Calculated properties

Q: What does DFT-PBEsol give for CuSn4 (Ccce, No. 68) (-1% uniaxial strain along [010])?
A: The DOS near EF (about ±0.2 eV) is 0.438 states/eV per atom.

Task: estimate the DFT-r2SCAN result for Al2LiRh (Fm-3m, No. 225) (on the lattice of LiRhGa2).
Answer: DOS near EF (about ±0.2 eV) 0.354 states/eV per atom, average Fermi velocity 8.604 10⁵ m/s, arithmetic mean of the Voigt and Reuss shear moduli 64.70 GPa, Hill-averaged Young's modulus 165.7 GPa, stiffness matrix element C11 167.7 GPa and stiffness matrix element C12 105.3 GPa

Task: estimate the TPSS result for B2 RuSc (at 8 GPa).
Answer: DOS near EF (about ±0.2 eV) 0.788 states/eV per atom and average Fermi velocity 5.826 10⁵ m/s

Task: estimate the DFT-r2SCAN result for CoPtRuSi6 (Imm2, No. 44) (remark: doubtful: it relaxed to a cell whose proportions differ from the given one's by over 8%).
Answer: DOS near EF (about ±0.2 eV) 0.182 states/eV per atom

Task: estimate the DFT-PBE result for Fe5Co4Pt (P4/mmm) (remark: doubtful).
Answer: DOS near EF (about ±0.2 eV) 0.736 states/eV per atom

Task: estimate the DFT-PBE result for Cs2CuInO2 (C2/m, No. 12) (on the lattice of Cs2AgCuO2).
Answer: DOS near EF (about ±0.2 eV) 0.217 states/eV per atom

Task: estimate the rev-vdW-DF2 result for GaLi3 (Fm-3m, No. 225) (+1% uniaxial strain along [111]).
Answer: DOS near EF (about ±0.2 eV) 0.402 states/eV per atom and average Fermi velocity 8.027 10⁵ m/s

Task: estimate the DFT-PBE result for B32 GaLi (remark: doubtful).
Answer: DOS near EF (about ±0.2 eV) 0.146 states/eV per atom

Q: What does DFT-PBEsol give for C2NbSi (P3m1, No. 156)?
A: The DOS near EF (about ±0.2 eV) is 0.248 states/eV per atom.

Q: What does DFT-PBE give for Ge3Sn (P-4m2, No. 115) (-1% biaxial strain in the (100) plane)?
A: The DOS near EF (about ±0.2 eV) is 0.062 states/eV per atom, the strain energy Es is 1.929 meV per atom and the average in-plane stress (σxx + σyy)/2 (tensile > 0) is -1.134 GPa.

Q: What does DFT (LDA) give for CoMn (P-6m2, No. 187) (+3% uniaxial strain along [0001])?
A: The DOS near EF (about ±0.2 eV) is 1.305 states/eV per atom, the average Fermi velocity is 3.271 10⁵ m/s, the strain energy Es is 14.59 meV per atom and the uniaxial tensile stress (negative in compression) is 15.58 GPa.

Task: estimate the RPBE result for hexagonal close-packed Ru.
Answer: DOS near EF (about ±0.2 eV) 0.841 states/eV per atom and average Fermi velocity 6.626 10⁵ m/s